DFT results

Q: What does r2SCAN meta-GGA give for CoMgY₂C (P4/mmm, no. 123)?
A: The imaginary part of the dielectric constant due to interband transitions at 0.5 eV is 57, the imaginary part of the dielectric constant due to interband transitions at 0.75 eV is 35, the imaginary part of the dielectric constant due to interband transitions at 1 eV is 21, the imaginary part of the dielectric constant due to interband transitions at 1.25 eV is 18, the imaginary part of the dielectric constant due to interband transitions at 1.5 eV is 19 and the imaginary part of the dielectric constant due to interband transitions at 2 eV is 15.

Task: estimate the r²SCAN shifted to the HSE06 gap result for ZnRuBaH₆ (P312, no. 149).
Answer: refractive index for 589 nm light polarised normal to the c axis 2.40 and index of refraction for c-polarized light (589 nm) 2.28

Q: What does r2SCAN meta-GGA give for SmOs2B2 (Fddd)?
A: The imaginary part of the dielectric constant due to interband transitions at 3 eV is 13 and the imaginary part of the dielectric constant due to interband transitions at 5 eV is 9.4.

Q: What does r2SCAN meta-GGA give for tin-119 Mössbauer spectra of Sn₃Zr₅ (P6₃/mcm, no. 193)?
A: The isomer shift (IS) at the Sn site relative to CaSnO₃ or SnO₂ is 1.67 mm/s, the Sn quadrupole splitting is -0.99 mm/s, the main component Vzz of the EFG tensor at Sn is 10.8 ×10²¹ V/m² and the electric field gradient asymmetry η at the tin nucleus is 0.83.

Task: estimate the r2SCAN meta-GGA result for ReTl₂F₇ (C2/c, no. 15).
Answer: calculated min. direct gap 2.59 eV and calculated Eg^SOC 1.74 eV

Q: What does r²SCAN shifted to the HSE06 gap give for Mo₃ZrMgO₁₂ (Pna2₁, no. 33)?
A: The photon energy at which the direct absorption coefficient reaches 1 μm⁻¹ is 5.03 eV, the calculated absorption onset relative to the band gap is 0.06 eV, the photon energy at which the direct absorption coefficient reaches 10 μm⁻¹ is 5.37 eV, the absorption coefficient at 589 nm from direct transitions is 0.00 per μm and the ideal solar cell efficiency η (thickness L = 0.5 μm, direct absorption) is 0.0 %.

Q: What does r2SCAN meta-GGA give for ErNiGe3 (Cmmm)?
A: The ħω_p (intraband, unscreened) is 4.25 eV, the lowest bare plasma energy over all polarisations is 2.56 eV, the lowest plasmon excitation energy is 16.75 eV, the opaque-surface solar absorptance α_sol is 44 %, the visible light transmittance of a 10 nm film is 21 % and the energy width ΔE of the hyperbolic window is 0.00 eV.

Task: estimate the HSE06 hybrid DFT result for UPb₂Tl₂Se₆ (C2/m, no. 12).
Answer: calculated bandgap 1.83 eV

Q: What does r2SCAN meta-GGA give for Mo₂V (I4/mmm, no. 139)?
A: The ε′(633 nm) is 0.50 and the Im(ε) at 633 nm is 28.

Q: What does r²SCAN+U give for CoBa₂F₆ (Cmce, no. 64)?
A: The shear modulus of elasticity is 23.1 GPa, the Young's modulus is 62.1 GPa, the Poisson's ratio ν is 0.35, the ρ is 4.92 g/cm3, the inverse volume compressibility is 67.3 GPa and the universal elastic anisotropy (AU) is 2.0.

Task: estimate the r2SCAN meta-GGA result for Na2CO3 (C2/m).
Answer: occupation n_2p per C atom 1.4, occupied C 2p band centre relative to the VBM -6.08 eV, occupation n_2p per O atom 4.9 and occupied O 2p band centre relative to the VBM -3.15 eV

Task: estimate the r²SCAN+rVV10 result for Sc₂TeS₂ (Immm, no. 71).
Answer: E_above_hull 25 meV atom⁻¹, cohesion energy 5.35 eV atom⁻¹, ρ 3.77 g/cm3 and ΔEf with SOC -1.929 eV atom⁻¹

Task: estimate the r2SCAN meta-GGA result for the 193Ir Mössbauer spectrum of WIr2 (Pnma).
Answer: average Mössbauer isomer shift (IS) referenced to iridium metal 0.54 mm/s

Q: What does r2SCAN meta-GGA give for Fe₂TiB₄ (Immm, no. 71)?
A: The ΔHf is -0.57 eV atom⁻¹.

Task: estimate the r2SCAN meta-GGA result for GdH₃ (P6₃/mmc, no. 194).
Answer: main component Vzz of the EFG tensor at Gd 8.67 ×10²¹ V/m², electric field gradient asymmetry η at the gadolinium nucleus 0.01, absolute value of eQV_zz/h at the gadolinium nucleus 266 MHz and highest pure quadrupole resonance frequency of gadolinium 133 MHz

Q: What does r2SCAN meta-GGA give for Au₅Ag₄Pd₄ (I4/m, no. 87)?
A: The N(EF) is 0.29 per eV per atom.